{"compound": "NaHZr₂O₅", "space_group": "Cm", "method": "PBEsol", "CBM effective mass [m_e]": 1.40}
{"compound": "PbGeSi₂O₈", "space_group": "C2", "method": "PBEsol", "CBM effective mass [m_e]": 0.79}
{"compound": "ScGaAlN3", "space_group": "I4mm", "method": "PBE", "remark": "doubtful", "CBM effective mass [m_e]": 0.27}
{"compound": "Ge₂Si", "space_group": "I-4m2", "system": "-1% (110) biaxial strain", "method": "GFN1-xTB (tight binding)", "remark": "doubtful: the gap is so narrow that the bands may be inverted", "CBM effective mass [m_e]": 0.28}
{"compound": "ordered BaZr₀.₅Ti₀.₅O₃", "space_group": "P4/mmm", "system": "under an applied pressure of 4 GPa", "method": "PW91", "remark": "doubtful", "CBM effective mass [m_e]": 0.69}
{"compound": "In₂GaAl₃N₆", "space_group": "P31m", "system": "+2.4% uniaxial strain parallel to [0001]", "method": "PBE", "CBM effective mass [m_e]": 0.16}
{"compound": "ordered Mo₀.₅W₀.₅S₀.₅Se₁.₅", "space_group": "P3m1", "system": "-3% uniaxial strain parallel to [0001]", "method": "LDA", "remark": "doubtful", "CBM effective mass [m_e]": 0.54}
{"compound": "Al₂B₄N₅P", "space_group": "Amm2", "method": "PBE+D3(BJ)", "CBM effective mass [m_e]": 0.46}
{"compound": "RbBiTe₂", "space_group": "P6₃/mmc", "method": "PBE", "CBM effective mass [m_e]": 0.15}
{"compound": "SnGeO₃", "space_group": "R32", "method": "PBE", "remark": "doubtful", "CBM effective mass [m_e]": 0.83}
{"compound": "GaScAl₂O₆", "space_group": "R3", "method": "LDA", "CBM effective mass [m_e]": 0.45}
{"compound": "3R-MoS2", "space_group": "R3m", "system": "+1% biaxial strain in the (0001) plane, other dimensions held", "lab value": "MoS2 (P63/mmc): electron mass 0.85 m_e (approximate, electron-doped surface layer, density of order 1e13 cm-2, ARPES)", "method": "r2SCAN", "remark": "doubtful", "CBM effective mass [m_e]": 0.65}